Calculated properties

When NiPd3Ge4 (Pm) (+2.4% biaxial strain in the (001) plane, other dimensions held) is calculated with DFT (PBE), the D(E) averaged from about 0.2 eV below to about 0.2 eV above E_F is 0.293 states/eV per atom, the energy difference ΔE with respect to the unstrained lattice is 14.81 meV per atom and the average in-plane stress (σ_xx + σ_yy)/2 (tensile > 0) is 5.688 GPa.
We ran WC on Ti2CSn MAX phase (#194) (under +2.25% shear between [0001] and [1-100]) and found that its D(E) averaged from about 0.2 eV below to about 0.2 eV above E_F is 0.461 states/eV per atom, its energy difference ΔE with respect to the unstrained lattice is 2.364 meV per atom and its shearing stress is 2.272 GPa.
We ran r2SCAN meta-GGA on Fe3Ni (Pm-3m) (on the lattice of Fe3Pt) and found that its D(E) averaged from about 0.2 eV below to about 0.2 eV above E_F is 1.055 states/eV per atom, its spin polarization near the Fermi level is -74.49 % and its maximum site-projected spin moment is 3.051 Bohr magnetons.
We ran DFT (PBE) on MnPdTe2 (#164) and found that its D(E) averaged from about 0.2 eV below to about 0.2 eV above E_F is 0.511 states/eV per atom, its spin polarization near the Fermi level is 17.48 % and its maximum site-projected spin moment is 3.420 Bohr magnetons.
When ordered Si1.5Sn0.5C (#156) (biaxial ε_∥ = -1.2%, (0001) plane) is calculated with r2SCAN meta-GGA, the D(E) averaged from about 0.2 eV below to about 0.2 eV above E_F is 0.078 states/eV per atom, the energy difference ΔE with respect to the unstrained lattice is 3.379 meV per atom and the average in-plane stress (σ_xx + σ_yy)/2 (tensile > 0) is -2.830 GPa.
We ran DFT (PBE) on NbMo2 (#164) (under +1.5% shear between [1-100] and [0001]) and found that its D(E) averaged from about 0.2 eV below to about 0.2 eV above E_F is 0.558 states/eV per atom, its energy difference ΔE with respect to the unstrained lattice is 1.282 meV per atom and its shearing stress is 1.668 GPa.
We ran LAK on Ir2Pt2AlAs (#99) and found that its D(E) averaged from about 0.2 eV below to about 0.2 eV above E_F is 0.596 states/eV per atom.
We ran DFT (PBE) on WAg (Cmmm) and found that its D(E) averaged from about 0.2 eV below to about 0.2 eV above E_F is 0.693 states/eV per atom and its ⟨v_F⟩ is 5.621 10⁵ m/s.
When CdAl (#227) is calculated with DFT-LDA (remark: doubtful), the D(E) averaged from about 0.2 eV below to about 0.2 eV above E_F is 0.343 states/eV per atom.
We ran DFT (PBEsol) on MgCu2 (#191) (in the LaCu2 lattice) and found that its D(E) averaged from about 0.2 eV below to about 0.2 eV above E_F is 0.367 states/eV per atom and its ⟨v_F⟩ is 9.538 10⁵ m/s.
When LiAuTaCl6 (#146) (-3% uniaxial deformation along [1-100], cell otherwise fixed) is calculated with DFT-LDA (remark: doubtful: the average over energy may be far from the value at the Fermi level itself, and can even change the other way), the D(E) averaged from about 0.2 eV below to about 0.2 eV above E_F is 0.607 states/eV per atom.
We ran WC on CrZrCN (P4/mmm) (remark: not the ground state) and found that its D(E) averaged from about 0.2 eV below to about 0.2 eV above E_F is 0.550 states/eV per atom, its ⟨v_F⟩ is 3.398 10⁵ m/s, its spin polarization near the Fermi level is 56.86 % and its maximum site-projected spin moment is 2.300 Bohr magnetons.